Computed values

tetragonal Al$_{2}$In$_{2}$CaBaTe$_{8}$ (No. 89) by PBEsol -> conduction-band effective mass 0.21 m0